Crystal, Case, Theory, Remark, Electron affinity [eV]
Br3In2P3Si2, "freestanding sheet, in the Al2Si2P3Br3 lattice", N12-SX, doubtful, 3.63
InSe (indium monoselenide), freestanding sheet, DFT-LDA, -, 4.50
AgF, "sheet, -2% biaxial strain in its plane", r2SCAN meta-GGA, -, 6.03
CdBr2 (cadmium bromide), freestanding sheet, DFT (PBEsol), -, 3.84
MoO6W, "freestanding sheet, in-plane εxx = εyy = -1%", DFT-LDA, doubtful, 7.90
CdGe5O6, freestanding sheet, r2SCAN meta-GGA, doubtful, 3.47
ScGeBiTe4, "sheet, +1% biaxial strain in its plane", DFT (PBEsol), doubtful, 4.89
Hf4Se10Zr, freestanding sheet, r2SCAN meta-GGA, -, 4.96
GeO (germanium monoxide), freestanding sheet, HSE06 hybrid DFT, -, 2.91
S3Sb4Se3, "freestanding sheet, in-plane εxx = εyy = +1%", r2SCAN meta-GGA, doubtful, 4.47
CdO6Sn5, freestanding sheet, DFT-LDA, doubtful, 3.63
Se3Sn4Te, "freestanding sheet, in-plane εxx = εyy = +2.25%", SCAN+rVV10, -, 3.46
GaB3N2P2, "sheet, +2% uniaxial strain in its plane, at right angles to a shortest lattice vector, other dimensions held", HSE06 hybrid DFT, doubtful, 3.20
AlSe (aluminum monoselenide), freestanding sheet, r2SCAN meta-GGA, -, 3.75
Ge2SSe, freestanding sheet, WC, -, 3.38
S2Se2SnZr, freestanding sheet, r2SCAN+rVV10, doubtful, 6.28